DFT results

| compound | space group | functional | remark | energy of mixing from MgZnO2 and MgCuO2 in the Pmn21 structure [meV/atom] |
|---|---|---|---|---|
| Mg2ZnCuO4 | Pm, No. 6 | DFT-PBEsol | doubtful: the cell and its end members may not have kept one structure | 85.71 |